First-principles data

| Formula | Space group | Case | Theory | Remark | Result |
|---|---|---|---|---|---|
| MoRh3Al2 | P4/mmm, #123 | - | OFR2 | doubtful: it includes the strain energy of another functional's geometry | heat of formation -0.75 eV per atom |
| Hf3TiO8 | P-43m, #215 | P(O) defect (3-fold site), 1-in-16 replacement | optB88-vdW | doubtful: it includes the strain energy of another functional's geometry | ΔE_sub 8.60 eV |
| MgCdZn2O4(100) surface | I-4m2, #119 | film 11.1 angstroms in thickness | HSE06 | - | theoretical direct gap E_g,dir 2.522 eV |
| Ba3InSe4Cl | I4/mcm, #140 | neutral V(Ba) defect (14-fold site), 36-atom host supercell | PBEsol+D3 | doubtful: the moment doesn't fit the electron count, so bands are partly filled on this k-mesh | net μ_spin per cell 1.038 μ_B; maximum spin magnetic moment on a single atom 0.077 μ_B |
| GaBNP | - | neutral Ga-on-B antisite in a sheet, 32-atom cell | PBEsol | - | ionization potential 5.31 eV |
| In2Ga2AsSb3 | P3m1, #156 | - | MACE-MPA-0 (machine-learned potential) | - | polycrystalline shear modulus in the Voigt-Reuss-Hill approximation 21.47 GPa; Hill-averaged Young's modulus 55.70 GPa; C11 74.79 GPa; C12 35.15 GPa; C13 25.21 GPa; C33 90.79 GPa |
| IrPtSi(110) surface | F-43m, #216 | film 11.9 angstroms in thickness | r2SCAN | - | work function 5.13 eV |
| Ti3Ni3GeSi2 | P-62m | (10-10) surface, 5.3 Å film | LDA | - | average DOS within approximately ±0.2 eV of the Fermi level 1.176 states/eV per atom |
| Mg3Au2In(101) surface | P4/mmm, #123 | film 9.5 angstroms in thickness | r2SCAN+D4 | doubtful: it includes the strain energy of another functional's geometry | surface formation energy 1.03 J/m^2 |
| TiNbAlN | P-6m2, #187 | neutral V(Al) defect (next to 6 Al and 6 Nb), 32-atom host supercell | r2SCAN+SOC | - | average DOS within approximately ±0.4 eV of the Fermi level 0.468 states/eV per atom |
| Mo3WO6 | R3, #146 | - | PBEsol+DMFT | - | highest long-lived on-site d-electron moment in the paramagnetic (PM) phase 0.064 μ_B; largest equal-time local magnetic moment of any d shell 1.628 μ_B; quasiparticle mass enhancement 1/Z 1.100 |
| Ba3TaNbCrO9 | P3m1 | - | OFR2 | - | average DOS within approximately ±0.4 eV of the Fermi level 0.141 states/eV per atom; spin polarization around the Fermi energy -79.92 %; maximum spin magnetic moment on a single atom 2.449 μ_B |